According to r²SCAN, the interstitial O-O pair in cubic aluminum [Fm$\bar{3}$m] (108-atom host supercell) has an O–O distance in the lowest-energy configuration found of 2.68 Å.